First-principles data

Task: estimate the PBEsol ΔSCF on r2SCAN+rVV10 geometries result for a C atom (in C3H10N, which has no bond to the surface; bonded to 2 H, N and C) of reacted HNEtMe (turned into C3H10N (with H from the slab, with no bond to the surface)) on α-quartz SiO2(0001) with a geminal silanol density of 9.7 nm⁻² (coverage 0.70 per nm²) (remark: its lab check passed, but had no case like this; other products may be lower).
Answer: carbon 1s ionisation energy referred to the adsorbate-free surface's vacuum level after calibration against a single measured line 292.48 eV

Task: estimate the PBEsol ΔSCF on r2SCAN+rVV10 geometries result for a C atom (bonded to 3 H and C; one of 3 alike) of intact adsorbed tBuNH2 on Ru(0001)-p(2×2)-O (θ = 1/4, hcp sites) (coverage 0.99 per nm²) (remark: its lab check passed, but had no case like this; the hole is probably overscreened in this small cell).
Answer: C 1s XPS peak position on a Fermi-referenced binding-energy scale calibrated with one measured line 284.50 eV

Q: What does PBEsol ΔSCF on r2SCAN+rVV10 geometries give for a C atom (in CH3; bonded to 3 H, and to 3 Mo of the surface; one of 2 alike) of reacted InMe3 (split into CH3In (on Mo) and 2 × CH3 (on Mo)) on pristine Mo(110) (coverage 0.89 per nm²) (remark: its lab check passed, but had no case like this; other products may be lower)?
A: The C 1s XPS peak position on a Fermi-referenced binding-energy scale calibrated with one measured line is 284.30 eV.

Task: estimate the HSE06 ΔSCF on r2SCAN+rVV10 geometries result for a C atom (bonded to 2 H, O and C; C-O 1.50 Å, C-C 1.50 Å) of intact adsorbed Si(OEt)4 on Si(100)-p(2×2) (clean, buckled dimers) (coverage 0.85 per nm²) (remark: its lab check passed, but had no case like this; at best metastable, as a reacted form is lower; less sure, as electrons probably drifted into a level that the hole pulls down).
Answer: carbon 1s ionisation energy referred to the adsorbate-free surface's vacuum level after calibration against a single measured line 292.09 eV